MgHf12In3 (P4/mmm), Zr substituting for Hf (site 4 of 5), 8.33% Zr
functional: r2SCAN+SOC
average DOS within approximately ±0.4 eV of the Fermi level: 0.833 states/eV per atom